First-principles data

Crystal & Space group & experimental value & Functional & net magnetization [Bohr magnetons per atom] \\
\hline
NbMoO4 & Cmmm, No. 65 & - & r²SCAN+U & 0.0 \\
tetragonal spinel Mn3O4 & - & saturation moment per atom = 0.264 μB (body-centred tetragonal) & r²SCAN+U & 0.0 \\
Ag3MnF7 & Cm, No. 8 & - & r²SCAN+U & 0.0 \\
Al3CrO6 & Pc, No. 7 & - & r²SCAN+U & 0.0 \\
PdCrSbO6 & P42nm, No. 102 & - & r²SCAN+U & 0.0 \\
Ba2CuWO6 & I4/mmm, No. 139 & - & r2SCAN meta-GGA & 0.0 \\
NiMoO4 & Cmcm, No. 63 & - & r²SCAN+U & 0.0 \\
C15 SrIr2 & - & - & r2SCAN meta-GGA & 0.2 \\
cubic Laves phase YCo2 & Fd-3m, No. 227 & YCo2 (amorphous): saturation moment per atom = 1.07 μB (approximate, moment per Co atom) & r2SCAN meta-GGA & 0.7 \\
Ca2AlWO6 & P21/c, No. 14 & - & r²SCAN+U & 0.1 \\
Fe3F8·2H2O & P-1 & - & r²SCAN+U & 0.2 \\
Cs2CrCl4 & I4/mmm, No. 139 & - & r²SCAN+U+rVV10 & 0.6 \\
SrMgNiF6 & P-31c & - & r²SCAN+U & 0.2 \\
Li2CuW2O8 & P-1, No. 2 & - & r2SCAN meta-GGA & 0.0 \\
VOBr & Pmmn & - & r²SCAN+U+rVV10 & 0.0 \\
BiMnSbO6 & P-31c, No. 163 & - & r²SCAN+U & 0.0 \\
GdCu3Fe4O12 & Im-3, No. 204 & - & r²SCAN+U & 0.0 \\
LuWO4 & I41/a, No. 88 & - & r²SCAN+U & 0.0 \\
FeAu3O6 & C2/m, No. 12 & - & r²SCAN+U & 0.0 \\
Ba7Nb(BO3)6 & R-3, No. 148 & - & r2SCAN meta-GGA & 0.0 \\
Rb3Mn2Cl7 & I4/mmm & - & r²SCAN+U+rVV10 & 0.0 \\
Eu2H3Cl & P-3m1, No. 164 & - & r2SCAN meta-GGA & 2.3 \\
layered LiCrO2 & R-3m, No. 166 & - & r²SCAN+U & 0.0 \\
iseite (Mn2Mo3O8) & - & - & r²SCAN+U & 0.0 \\
inverse spinel Co2TiO4 & Imma, No. 74 & - & r²SCAN+U & 0.0 \\
Sr3LaMnCrO8 & Amm2, No. 38 & - & r²SCAN+U & 0.0 \\
Sr2HfRuO6 & I4/m, No. 87 & - & r2SCAN meta-GGA & 0.2 \\
K2CoF4 & C2/m, No. 12 & - & r²SCAN+U & 0.0 \\
CoMo2S4 & C2/c & - & r2SCAN meta-GGA & 0.0 \\
LiFeAs2O7 & C2, No. 5 & - & r²SCAN+U & 0.0 \\
La5Ge2C2 & Pbam, No. 55 & - & r2SCAN meta-GGA & 0.0 \\
double perovskite Sr2EuSbO6 & - & - & r2SCAN meta-GGA & 0.6 \\